Within MACE-MPA-0 (machine-learned potential), CoMo₂S₄ (C2/m, #12) (+1% (001) biaxial strain) is found to have an E(ε) − E(0) of 1.692 meV/atom and an average in-plane stress (tensile positive) of 1.706 GPa.
Within DFT-PBEsol, baddeleyite-type titanium dioxide (-1% (010) biaxial strain) is found to have an E(ε) − E(0) of 2.208 meV/atom and an average in-plane stress (tensile positive) of -3.052 GPa.